At the r²SCAN+rVV10 level, La2SnSe5 (space group #55) shows a volumetric mass density of 6.44 g/cm^3, a formation energy ΔE_cp relative to the most competing phases of -14 meV atom⁻¹, an atomization energy per atom of 4.85 eV per atom and a D(E_F) of 0.05 per eV per atom. In the lab, La2SnSe5 (tetragonal) shows a density of 6.23 g/cm³. At the r2SCAN meta-GGA level, B1 yttrium nitride shows a volumetric mass density of 5.82 g/cm^3, a formation energy ΔE_cp relative to the most competing phases of -335 meV atom⁻¹ and an atomization energy per atom of 6.42 eV per atom. As measured, it has a density of 5.9 g/cm³ (cubic, theoretical (fully dense) density) and a cohesive energy of 1197 kJ/mol (heats of formation). According to r²SCAN+rVV10, RhGa15Ge4Sb8Te4 (space group #8) has a volumetric mass density of 5.61 g/cm^3, a formation energy ΔE_cp relative to the most competing phases of 89 meV atom⁻¹, an atomization energy per atom of 3.30 eV per atom and a D(E_F) of 0.16 per eV per atom. According to r2SCAN meta-GGA, PtSi15C16 (space group I-42m) (no spin) has a volumetric mass density of 3.98 g/cm^3, an atomization energy per atom of 6.31 eV per atom and a D(E_F) of 0.06 per eV per atom.